Computed values

rhombohedral InAl3N3As in R3m, rhombohedral (-0.75% isotropic strain within the (0001) plane) was studied in r²SCAN, where its atomic volume equals 14.1 Å³ per atom.
trigonal Ti2MoVN4 in P3m1, trigonal was studied in LAK, where its magnetic moment per atom equals 0.22 μB per atom.